DFT results

compound  case  theory  remark  log10 of the net rate per site in s⁻¹, ignoring competing reactions (150 °C)  log10 of the net rate per site in s⁻¹, ignoring competing reactions (250 °C)  log10 of the net rate per site in s⁻¹, ignoring competing reactions (350 °C)
clean (0001) surface of ruthenium  reaction [C12H28NSi]* + HfCl4 → Cl* + [C12H28NSi]HfCl3* at a full inhibitor layer of (dimethylamino)dimethyl(octyl)silane (bound by SiMe2(nOct)(NMe2) → SiC12H28N* + ½ H2; 1.9 per nm²), 1.57 nm² supercell, gas pressure 10 Pa  transition-state theory on optB88-vdW//r²SCAN+rVV10  not checked against measurements; an unconfirmed saddle; the product can fall back, so it assumes a further step that takes 1 s; with estimated vibrations  -14.7  -14.5  -14.4